Computed values

When Se on Si's site next to interstitial Cl in diamond cubic Si (space group Fd-3m) (charge 0, spin 1/2, about Cs symmetry, nucleus: Cl with 1 Si at 2.06 Å, part of the defect, 3.03 Å from the atom with the most spin) is calculated with PBEsol on HSE06 geometries (remark: probably depends on the cell's size; sensitive to the k-mesh), the quadrupolar coupling constant C_Q of chlorine-35 is -27.4 MHz and the integrated spin magnetization in the atom's Voronoi volume is 0.017 electrons.